First-principles data

When a surface Ti atom (bonded to 5 O, and to F of the adsorbate; 0.8 Å below the adsorbate-free surface's top heavy atom) beside intact adsorbed hexafluoroacetylacetone (enol) on clean (101) face of TiO2 in the anatase structure (adsorbed at a surface density of 0.86 × 10¹⁴ per cm²) is calculated with r²SCAN ΔSCF on r²SCAN+rVV10 geometries (remark: its lab check passed, but had no case like this; at best metastable, as a reacted form is lower; less sure for a transition metal in a compound), the initial-state term of ΔEB(Ti 2p3/2) relative to the substrate line is -0.41 eV.